DFT results

With DFT (r2SCAN), we obtain for the (0001) surface of Au7Hg (space group P-6m2) a surface energy of 0.74 J/m². With DFT (r2SCAN), we obtain for a (010) slab of orthorhombic ZrW2B3 (space group Cmcm) a surface energy of 2.97 J/m². With DFT (r2SCAN), we obtain for the (101) surface of SiPoO4 (space group I41/amd) a surface energy of 0.75 J/m². With DFT (r2SCAN), we obtain for a (01-18) slab of rhombohedral GdRh3 (space group R-3m) a surface energy of 1.90 J/m². With DFT (r2SCAN), we obtain for a (111) slab of monoclinic Dy10TiSi9O34 (space group Cm) a surface energy of 1.16 J/m². With r2SCAN+rVV10, we obtain for a (0001) slab of hexagonal hafnium oxide (space group P6_3/mmc) a surface energy of 0.23 J/m². Calculations on a (10-14) slab of rhombohedral MgNi7Ti4O16 (space group R-3m) with DFT (r2SCAN) (remark: may be polar) yield a surface energy of 2.08 J/m². Calculations on a (0001) slab of rhombohedral Gd2VO2Se2 (space group R-3m) with DFT (r2SCAN) yield a surface energy of 1.36 J/m². With DFT (r2SCAN), we obtain for a (0001) slab of trigonal RuSi15C16 (space group P3m1) (remark: may be polar) a surface energy of 3.00 J/m². Calculations on a (001) slab of orthorhombic Mg2Ta2Mo3N8 (space group Cmcm) with DFT (r2SCAN) yield a surface energy of 2.57 J/m². With r2SCAN+rVV10, we obtain for the (0001) surface of AgPt2Se3 (space group P-3m1) a surface energy of 0.43 J/m². Calculations on the (001) surface of RbW2O6F (space group C2) with r2SCAN+rVV10 (remark: perhaps lowered by a distortion) yield a surface energy of 0.35 J/m². Calculations on a (20-23) slab of hexagonal KTaTe2 (space group P6_3/mmc) with r2SCAN+rVV10 (remark: perhaps lowered by a distortion) yield a surface energy of 0.47 J/m². Calculations on the (110) surface of BaNi2P4 (space group Immm) (no spin) with DFT (r2SCAN) yield a surface energy of 0.68 J/m². Calculations on a (0001) slab of rhombohedral Sr2ScHf2ON4 (space group R3m) with DFT (r2SCAN) yield a surface energy of 0.93 J/m². Calculations on a (0001) slab of hexagonal Ta3Si4N9 (space group P-6m2) with DFT (r2SCAN) yield a surface energy of 0.06 J/m².